First-principles data

* Si-centred dangling bond with C₃ back-bonds near the nitrogen-incorporated SiO₂/4H-SiC polar-face interfaces, 0.7 Å into the 4H-SiC from interface 1, the Si face, (0001), of 4H-SiC against nitrided SiO2, total charge 0, reaction: Si• + H2S → Si-SH + H: HISS (remark: one path at one site in one model; the bonds that change differ from those named; the end is hardly a minimum; not checked against measurements) activation energy of the reverse reaction 0.06 eV, ΔE_rxn 0.11 eV